Computed values

According to r2SCAN+rVV10, SiMe3(OH) adsorbed on Si(100)-(2×1), with one Cl on each dimer atom (coverage 0.85 per nm², intact) has a shortest non-bonded adsorbate H to surface Cl distance of 2.76 Å.